First-principles data

Compound  Symmetry  Case  Functional  Remark  Result
amorphous multicomponent oxide with In, Ga and Zn cations in a mole ratio of 1:1:2  -  O atom (bonded to 1 In and 3 Zn; 2.69 Å from the defect) at an O vacancy holding two H (charge 0; as two H on metals; the missing O was bonded to 1 In and 3 Zn; nearest metals Zn at 1.8 Å, In at 2.1 Å, Zn at 2.1 Å, Zn at 2.6 Å and Zn at 3.5 Å)  r2SCAN  not checked against measurements; a learned potential made the glass; with the core hole its sign may differ  initial-state O 1s binding-energy shift (relative to its element's mean in the defect-free film) -0.05 eV; initial-state O 1s binding-energy shift (relative to the same atom without the defect) -0.11 eV
Al3Ru2  I4/mmm  interstitial oxygen diffusion  RPBE on rescaled r²SCAN geometries  not checked against measurements  migration barrier for diffusion within the (001) plane (without zero-point energy) 0.42 eV; migration barrier for diffusion within the (001) plane (with zero-point energy from r2SCAN) 0.38 eV
β-Si3N4(0001) with surface densities of 6.0 nm⁻² for NH2 and 6.0 nm⁻² for NH  -  band of the rock of NH2 bonded to Si (one mode per cell) at the reacting site after the step N-MoCl4* + NH3 → N-MoCl3(NH2)* + HCl (earlier: MoCl5 binds at N-H and loses Cl as HCl; one surface proton had also moved), computational cell 1.5 nm² in area  rev-vdW-DF2  not checked against measurements; the product may have lower forms; less sure, as it couples to atoms that were held  infrared intensity (per cell, field normal to the surface) 0.3 km/mol
F on O's site in amorphous InGaZnO4 (cooled at 270 K/ps)  -  at an O site originally bonded to Ga at 1.83 Å, Zn at 2.02 Å, In at 2.14 Å, In at 2.21 Å  DD-PBE0  a learned potential made the glass; not checked against measurements; one site in one model; includes a lasting rearrangement of the glass  transition level below conduction band (+1/-1) -0.23 eV
GaAs (space group F-43m) doped with 6.9×10²⁰ cm⁻³ Mg occupying 3.12% of the Ga sublattice  -  periodic neutral impurities, r2SCAN lattice of the undoped host, spin-orbit coupling neglected  TASK on r²SCAN geometries  the same calculation in HSE06 missed its lab check  calculated change in the band gap on doping (between the host-like band edges) 0.009 eV
gas-phase dissociative ionization e⁻ + HfCpMe → HfCp⁺ + CH3 + 2 e⁻  -  -  B2GP-PLYP-D3(BJ)//ωB97X-D3(BJ)  not checked against measurements; a ground state's spin is unsure  thermochemical threshold energy at 0 K 9.02 eV
CH3CCH/Ru(0001) adsorption system  -  -  detailed balance with unit sticking on rev-vdW-DF2  this method missed its lab check on binding energies  log10 of the desorption rate constant in s⁻¹ (200 °C) -15.6; log10 of the desorption rate constant in s⁻¹ (300 °C) -9.9; log10 of the desorption rate constant in s⁻¹ (400 °C) -5.9
WOF3 on tetragonal WSi2(112) with Si termination  -  -  detailed balance with unit sticking on r²SCAN+rVV10//rev-vdW-DF2  the same calculation in rev-vdW-DF2 missed its lab check on binding energies; some starts fell apart, so it may be short-lived  log10 of the desorption rate constant in s⁻¹ (200 °C) -19.1; log10 of the desorption rate constant in s⁻¹ (300 °C) -12.5; log10 of the desorption rate constant in s⁻¹ (400 °C) -7.9